Computed values

We ran r²SCAN-D4/SMD//B3LYP-D4 on the oxidation of the Si-Si bond in the silicon cluster model Si(SiH3)(OH)2-SiH3 by Br2 in aqueous solution (one-step oxidation pathway at c_etchant = 1 M, model with 3 additional explicit H₂O) (remark: this method missed its lab check) and found that its Gibbs energy barrier at 25 °C (largest rise from the reactants or any minimum reached first) is 32.7 kJ/mol and its log10 of the Eyring rate per bond in s⁻¹ (25 °C, 1 mol/L of etchant) is 7.1.